Simulation summary

PET-OMAD-S (machine-learned potential) run on chalcopyrite CuAlSe2 finished: bulk modulus B_0 = 70 GPa; vs experimental value: bulk modulus 84 GPa (chalcopyrite)